| compound | space group | system | functional | remark | electron band mass [m₀] |
|---|---|---|---|---|---|
| CsI2F | P4/mmm | - | HISS | - | 0.37 |
| Ba8S7O | P-3m1 | - | PBEsol | - | 0.49 |
| ordered Sb2SSe0.5Te1.5 | Cm | 2D slab, 1 ML | LDA | - | 0.12 |
| Li3PSSe3 | Cm | - | PBEsol | - | 1.19 |
| SnTeS4 | C2/m | - | r²SCAN+D3(BJ)-ATM+SOC | - | 0.51 |
| Li2TeCl6 | P-31m | 2D slab, N = 3 layers | rVV10 | - | 0.94 |
| GaCo2Nb2Sb | I-42d | - | r2SCAN | doubtful | 0.30 |
| AlHg2AgS4 | I-42m | - | vdW-DF3-opt1 | - | 0.08 |